First-principles data

| formula | symmetry | system | theory | result |
|---|---|---|---|---|
| Cu | Fm-3m | solute Pb on the (111) surface, unreconstructed, with the A step (close-packed, with a square microfacet), on the vicinal (557) surface with terraces 12.4 Å wide, one Pb per 7.6 Å of step, with Pb attached to the step as an adatom | DFT-PBEsol | height above the unrelaxed step edge 0.24 Å; offset from the unrelaxed step edge towards the lower terrace 2.34 Å; shortest Pb-Cu distance 2.69 Å |
| Mo | Im-3m | solute Pt on the (110) surface, unreconstructed, with the step along [1-11], on the vicinal (5 4 -1) surface with terraces 11.5 Å wide, one Pt per 8.1 Å of step, with Pt in place of a top-layer Mo atom at the step's foot | DFT-PBEsol | height above the unrelaxed step edge -1.94 Å; offset from the unrelaxed step edge towards the lower terrace 1.54 Å; shortest Pt-Mo distance 2.64 Å |
| tungsten | Im-3m | Mo impurity on the (110) surface, unreconstructed vicinal (5 4 -1) surface, steps along [1-11], terrace width 11.6 Å, one Mo per 8.2 Å of step length, Mo substituting for a step-edge W atom | DFT-PBEsol | height above the unrelaxed step edge -0.15 Å; offset from the unrelaxed step edge towards the lower terrace -0.12 Å; shortest Mo-W distance 2.54 Å |
| ruthenium | P6$_{3}$/mmc | atomic phosphorus adsorbed on the (0001) surface, (01-19) vicinal slab, no reconstruction, alternating A/B steps, avg. terrace width 10.5 Å, coverage: 1 P per 8.1 Å of step, site: fcc at B step (close-packed, triangular microfacet), P-Ru bonds: 2 edge + 1 terrace | DFT-PBEsol | height above the unrelaxed step edge 1.68 Å; offset from the unrelaxed step edge towards the lower terrace -0.77 Å; shortest P-Ru distance 2.32 Å |
| ruthenium aluminide | Pm-3m | atomic oxygen adsorbed on the (110) surface, unreconstructed vicinal (5 4 -1), [1-11] step edges, 10.9 Å wide terraces, linear coverage of one O per 10.3 Å of step, step site bonded to edge atoms 1 Al + 1 Ru and terrace atoms 1 Ru | DFT-PBEsol | height above the unrelaxed step edge 1.05 Å; offset from the unrelaxed step edge towards the lower terrace -0.68 Å; shortest O-Al distance 1.80 Å |